Simulation summary

NiCuAl3 (space group P-3m1), Au substituting for Cu, 1 in 6
functional: rev-vdW-DF2
DOS near E_F (about ±0.4 eV): 0.205 states/eV per atom